Computed values

RPBE gives diffusion of the pair of substitutional Sn and a vacancy on Al sites along the (211) twin boundary in θ-CuAl2 (remark: not checked against measurements) a segregation energy of the defect from the CuAl$_{2}$ lattice interior (negative = trapped at the boundary) of -0.67 eV.